Calculations on gaseous [ZnMeEt]2 with PBE0-D3(BJ) yield a min. d(Zn-C) (central atom–ligand) of 1.933 Å, a r$_{max}$(Zn–C), central atom to ligand of 1.942 Å, an IAO charge on the central Zn of 1.15 e, a QTAIM charge on the central Zn of 0.80 e and a r(M···M) between the two central atoms of 3.055 Å.
Calculations on gaseous ZnEt2(thf)⁻ (doublet, in loosely held pieces, anion of: diethyl(tetrahydrofuran)zinc) with ωB97X-D3(BJ) (remark: the ion is at best metastable) yield a shortest Zn–C distance of 2.033 Å and a distance between the zinc and oxygen atoms of 4.875 Å.
Calculations on gaseous Zn(MeCp)⁺ (singlet, cation of: (methylcyclopentadienyl)zinc) with ωB97X-D3(BJ) yield a shortest distance from the central zinc atom to a ligand carbon atom of 2.134 Å and a longest center-to-ligand Zn–C distance of 2.155 Å.
Calculations on gaseous Zn(EtCp)⁺ (singlet, cation of: (ethylcyclopentadienyl)zinc) with ωB97X-D3(BJ) yield a shortest distance from the central zinc atom to a ligand carbon atom of 2.129 Å and a longest center-to-ligand Zn–C distance of 2.157 Å.
Calculations on gaseous ZnMePh⁺ (doublet, cation of: methyl(phenyl)zinc) with ωB97X-D3(BJ) yield a shortest distance from the central zinc atom to a ligand carbon atom of 1.923 Å, a longest center-to-ligand Zn–C distance of 2.032 Å and a C-Zn-C bond angle of 179 deg.
Calculations on gaseous ZnMe(nPr) (name: methyl(propyl)zinc) with ωB97X-D3(BJ) yield a shortest distance from the central zinc atom to a ligand carbon atom of 1.945 Å, a longest center-to-ligand Zn–C distance of 1.956 Å and a C-Zn-C bond angle of 180 deg.
With PBE0-D3(BJ), we obtain for gaseous ZnMe(CF3) a min. d(Zn-C) (central atom–ligand) of 1.913 Å, a r$_{max}$(Zn–C), central atom to ligand of 1.982 Å, an IAO charge on the central Zn of 1.17 e and a QTAIM charge on the central Zn of 0.87 e.